compound & symmetry & case & method & remark & result \\
\hline
Ag₄In(10-11) slab & R-3m, no. 166 & 7.7 Å thick layer & DFT (LDA) & doubtful: it includes the strain energy of another functional's geometry & surface energy γ 0.89 J/m2 \\
In₂Al₃BAs₆ & Cm, no. 8 & - & LC-ωPBE & - & computed width of the largest electronic gap close to E_F 5.288 eV; computed energy of the lowest unoccupied state relative to the highest occupied state 5.288 eV \\